Computed values

LiNi₂GaO₄ in Cmmm, #65
functional: r2SCAN+U
magnetic moment: 0.00 μB per atom

diamond-cubic germanium
functional: r²SCAN
magnetic moment: 0.00 μB per atom

C₁₄H₇O₃N₂Cl₂F in P1̄, #2
functional: r2SCAN+D4
magnetic moment: 0.00 μB per atom

Sr₂Nb₂O₇ (strontium pyroniobate) in P2₁, #4
functional: r²SCAN
magnetic moment: 0.00 μB per atom